Computed values

DFT (PBEsol) gives ordered CdSn0.5Ge0.5As2 (space group No. 5) a mixing enthalpy with respect to I-42d CdSnAs2 and I-42d CdGeAs2 of 2.924 meV per atom.